Computed values

Within r2SCAN+U+rVV10, MnGa2I6Cl2 (C2/m) is found to have an electron density of states mass of 0.84 m_e, an effective density of conduction states at 300 K of 1.9e+19 per cm³, a distance to the next conduction band of its spin of 0.33 eV, a hole mass of 2.8 m_e, a hole density of states mass of 2.9 m_e and an effective density of valence states at 300 K of 1.2e+20 per cm³. Ho2GeI2 (R-3m) was studied in r2SCAN+rVV10, where its electron density of states mass equals 1.8 m_e, its effective density of conduction states at 300 K equals 6e+19 per cm³, its distance to the next conduction band equals 2.47 eV, its hole mass equals 0.83 m_e, its hole density of states mass equals 1.8 m_e and its effective density of valence states at 300 K equals 6.1e+19 per cm³. LaIBr2 (Cmcm) was studied in r2SCAN+rVV10, where its electron density of states mass equals 1.2 m_e, its effective density of conduction states at 300 K equals 3.2e+19 per cm³, its distance to the next conduction band equals 0.20 eV, its hole mass equals 1.1 m_e, its hole density of states mass equals 1.3 m_e and its effective density of valence states at 300 K equals 3.6e+19 per cm³. Within r2SCAN+rVV10, (HNO3)(XeF2) (Pnma) is found to have an electron density of states mass of 5.8 m_e, an effective density of conduction states at 300 K of 3.5e+20 per cm³, a distance to the next conduction band of 0.00 eV, a hole mass of 12 m_e, a hole density of states mass of 18 m_e and an effective density of valence states at 300 K of 2e+21 per cm³. bismuth nickel iron oxide (BiNi2FeO6) (R3) was studied in r2SCAN+U, where its electron density of states mass equals 0.23 m_e, its effective density of conduction states at 300 K equals 2.8e+18 per cm³, its distance to the next conduction band of its spin equals 3.28 eV, its distance to the conduction bottom of the other spin equals 0.19 eV, its hole mass equals 4.2 m_e and its hole density of states mass equals 3.6 m_e. Within r2SCAN, Na4Ga3Ge3O12(BH4) sodalite is found to have an electron density of states mass of 0.48 m_e, an effective density of conduction states at 300 K of 8.2e+18 per cm³, a distance to the next conduction band of 1.67 eV, a hole mass of 23 m_e, a hole density of states mass of 27 m_e and an effective density of valence states at 300 K of 3.5e+21 per cm³. potassium sodium indium chloride (K2NaInCl6) (P2_1/c) was studied in r2SCAN+rVV10, where its electron density of states mass equals 0.73 m_e, its effective density of conduction states at 300 K equals 1.6e+19 per cm³, its distance to the next conduction band equals 0.50 eV, its hole mass equals 11 m_e, its hole density of states mass equals 18 m_e and its effective density of valence states at 300 K equals 1.9e+21 per cm³. SrLaPSe (R3m) was studied in r2SCAN+rVV10, where its electron density of states mass equals 1.0 m_e, its effective density of conduction states at 300 K equals 2.7e+19 per cm³, its distance to the next conduction band equals 1.85 eV, its hole mass equals 0.99 m_e, its hole density of states mass equals 1.5 m_e and its effective density of valence states at 300 K equals 4.6e+19 per cm³. Tm2H4S (R-3m) was studied in r2SCAN, where its electron density of states mass equals 1.7 m_e, its effective density of conduction states at 300 K equals 5.7e+19 per cm³, its distance to the next conduction band equals 0.99 eV, its hole mass equals 0.14 m_e, its hole density of states mass equals 0.22 m_e and its effective density of valence states at 300 K equals 2.6e+18 per cm³. calcium yttrium gallium telluride (Ca2YGaTe5) (Cmc2_1) was studied in r2SCAN+rVV10, where its electron density of states mass equals 0.46 m_e, its effective density of conduction states at 300 K equals 7.9e+18 per cm³, its distance to the next conduction band equals 0.20 eV, its hole mass equals 0.96 m_e, its hole density of states mass equals 1.9 m_e and its effective density of valence states at 300 K equals 6.7e+19 per cm³. Within r2SCAN+rVV10, cesium yttrium indium iodide (Cs2YInI6) (Fm-3m) is found to have an electron density of states mass of 2.2 m_e, an effective density of conduction states at 300 K of 8.1e+19 per cm³, a distance to the next conduction band of 0.00 eV, a hole mass of 0.53 m_e, a hole density of states mass of 1.2 m_e and an effective density of valence states at 300 K of 3.5e+19 per cm³. Within r2SCAN, copper indium titanium selenide (CuInTi4Se8) (R3m) is found to have an electron density of states mass of 9.3 m_e, an effective density of conduction states at 300 K of 7.1e+20 per cm³, a distance to the next conduction band of its spin of 0.00 eV, a hole mass of 8.1 m_e, a hole density of states mass of 13 m_e and an effective density of valence states at 300 K of 1.1e+21 per cm³.